Calculated properties

Crystal & Symmetry & Theory & Result \\
\hline
Sc4B3C4 & Cmmm & r2SCAN & interband ε2 (0.5 eV) 20; interband ε2 (0.75 eV) 16; interband ε2 (1 eV) 12; interband ε2 (1.25 eV) 9.8; interband ε2 (1.5 eV) 9.1; interband ε2 (2 eV) 8.8 \\
La2Fe2Al & P4/mbm & r2SCAN & reflectance (450 nm) 54 %; reflectance (550 nm) 59 %; reflectance (633 nm) 60 %; reflectance (650 nm) 61 % \\
Ge3 La4 Rh4 & No. 15 & r2SCAN & resistivity times mean free path along worst axis 46.4 ×10⁻¹⁶ Ω m² \\
CuMg(SO4)2 & P21/c & r2SCAN+U & largest spin moment within a sphere 0.75 μB; mean spin splitting in the top 1 eV of filled states 0.017 eV; mean spin splitting in the bottom 1 eV of empty states 0.001 eV; best other order less best altermagnet 0.0 meV per magnetic atom \\
Cu2PdSn & Pmmn & r2SCAN & states at the Fermi level 0.35 per eV per atom \\
F1 Ga1 S1 & No. 31 & r2SCAN+rVV10 shifted to the HSE06 gap & refractive index at long wavelengths 1.96; electronic permittivity 3.85; refractive index at 589 nm 2.01; birefringence at long wavelengths 0.193; birefringence at 589 nm 0.218; Abbe number 27 \\
Ba4 O12 Ru3 Zr1 & No. 166 & r2SCAN & bulk modulus 132 GPa \\
Cu1 F6 Fr1 Sc1 & No. 74 & r2SCAN shifted to the HSE06 gap & onset of direct absorption at 1 per μm 4.66 eV; calculated onset above band gap 0.09 eV; onset of direct absorption at 10 per μm 6.23 eV; direct absorption at 589 nm 0.00 per μm; efficiency of an ideal solar cell 0.5 μm thick by direct absorption 0.0 % \\